Computed values

Q: What does SevenNet-0 (machine-learned potential) give for MnCoB (space group Ima2)?
A: The Debye temperature from elastic wave velocities is 529.4 K.

Q: What does DFT-PBEsol give for Y6N3S2O (space group C2/m)?
A: The Debye temperature from elastic wave velocities is 517.8 K.

Q: What does DFT-PBEsol give for Ba4CaBi2O2 (space group P4/mmm)?
A: The Debye temperature from elastic wave velocities is 189.2 K.

Task: estimate the DFT-PBEsol result for Cs2AgI (space group P4/mmm).
Answer: Debye temperature from elastic wave velocities 115.5 K

Q: What does DFT (r2SCAN) give for CsKAg2Te2 (space group P-3m1)?
A: The Debye temperature from elastic wave velocities is 174.0 K.

Task: estimate the DFT-PBEsol result for TiTaSi2 (space group Pmc2_1).
Answer: Debye temperature from elastic wave velocities 488.6 K

Q: What does GFN1-xTB (tight binding) give for In5P2As3 (space group Cm)?
A: The Debye temperature from elastic wave velocities is 205.6 K.

Q: What does DFT-PBEsol give for Ca4Pd4MgZn (space group C2/m)?
A: The Debye temperature from elastic wave velocities is 279.1 K.